* Li2GaScO4 (P2/m): r2SCAN static dielectric constant κ 21
* ordered Mg0.6Zn0.4Se (R-3m): PBEsol enthalpy of formation -0.9 eV per atom
* Ti2CAs (R3m): r2SCAN resistivity ρ at 300 K 35 uOhm cm
* Al5C3N (P6_3mc), +1% uniaxial strain along [11-20], other dimensions held: PET-OMAD-S (machine-learned potential) elastic strain energy 1.077 meV per atom, axial stress under uniaxial loading (tensile positive) 3.036 GPa